| Formula | Space group | Case | Theory | Remark | Conduction band minimum below the vacuum level [eV] | expt. |
|---|---|---|---|---|---|---|
| low cristobalite (silicon(IV) oxide) | - | (001) face, 10.7 Å slab | GGA-PBE | - | 4.40 | SiO2 (amorphous): electron affinity = 0.9 eV (298 K) |
| hexagonal GaInO₃ | - | (101̄0) face, 5.8 Å slab | PBE+D3(BJ) | - | 4.83 | - |
| tungsten(IV) sulfide (WS₂) | - | neutral point defect W(S) in a sheet, supercell of 36 atoms | GGA-PBE | doubtful | 4.62 | - |
| rutile hafnium dioxide | P4₂/mnm | (001) face, 8.0 Å slab | GGA-PBEsol | - | 2.04 | HfO2 (phase not stated): electron affinity = 2.5 eV |
| monoclinic MgO₂Sn | P2₁/m | (010) face, 3.5 Å slab | GGA-PBEsol | - | 3.00 | - |
| trigonal As₂Be₂Ca | P3̄m1 | (112̄0) face, 9.5 Å slab | optB86b-vdW | - | 3.15 | - |
| 4H-carborundum | P6₃mc | (101̄0) face, H-passivated thin film, t = 10.7 Å | PBE0@PBE | - | 1.75 | - |
| aluminium nitride (AlN) | - | 2D sheet | GGA-PBEsol | - | 2.44 | - |